DFT results

## Ga2NP(11-20) surface (P3m1, trigonal), t_film = 7.0 Å
DFT-PBEsol results
surface energy: 0.42 J/m2

## sulfur (P3121, trigonal), Br at a substitutional site, substituted fraction x = 1/27
SevenNet-0 (machine-learned potential) results
substitution energy: 0.29 eV